RPBE run on Cl diffusion along the coincidence interface of Cu(001) with TiN(001), domain-matched at 13:9 surface unit cells, 33.7° twist, TiN carrying strains of 1.5% and 1.5% (remark: the same calculation in r2SCAN missed its lab check; an idealized interface) finished: energy of the segregated solute minus that at its most stable site in bulk Cu = -1.69 eV
r2SCAN meta-GGA run on Co diffusion along the coincidence interface of Cu(111) with Al-terminated wurtzite AlN(0001), domain-matched at 13:9 surface unit cells, 13.9° twist, AlN carrying strains of -2.2% and -2.2% (remark: this method missed its lab check; an idealized interface) finished: energy of the segregated solute minus that at its most stable site in bulk Cu = -0.01 eV
DFT (PBEsol) run on diffusion of P along the Cu(111)–TaN(0001) coincidence boundary, with N-terminated WC-type TaN, domain-matched at 4:3 surface unit cells, 30° twist, TaN carrying strains of -0.6% and -0.6% (remark: the same calculation in r2SCAN missed its lab check; an idealized interface) finished: energy of the segregated solute minus that at its most stable site in bulk Cu = -0.49 eV
RPBE run on O transport along the coincidence interface of Cu(111) with Ru(0001), 13:12 surface unit cells, twist angle 16.1°, in-plane strain in Ru of -2.7% and -2.7% (remark: the same calculation in r2SCAN missed its lab check; an idealized interface; metastable, as the host can rebuild around the defect) finished: energy of the segregated solute minus that at its most stable site in bulk Cu = -0.86 eV
DFT (PBEsol) run on Mg diffusion along the Cu(111)/Al-terminated α-Al2O3(0001) coincidence interface, domain-matched at 13:4 surface unit cells, 13.9° twist, Al2O3 carrying strains of -4.2% and -4.2% (remark: the same calculation in r2SCAN missed its lab check; an idealized interface; metastable, as the host can rebuild around the defect; the cell's two interfaces act on each other across the thin layer) finished: energy of the segregated solute minus that at its most stable site in bulk Cu = -2.11 eV
DFT (PBEsol) run on C diffusion along the Σ13 (320)[001] symmetric tilt grain boundary in fcc Cu (remark: the same calculation in r2SCAN missed its lab check) finished: energy of the segregated solute minus that at its most stable site in bulk Cu = -0.73 eV